Ni3Si4 [R-3m, No. 166] by r2SCAN => crystal density 5.36 g/cm³, E_hull (compound itself excluded from the hull) 47 meV atom⁻¹, atomisation energy per atom 5.03 eV per atom, D(EF) 0.30 per eV per atom
Sc2AsTe [R-3m, No. 166] by r2SCAN => crystal density 5.29 g/cm³, E_hull (compound itself excluded from the hull) 38 meV atom⁻¹, atomisation energy per atom 4.81 eV per atom, D(EF) 0.47 per eV per atom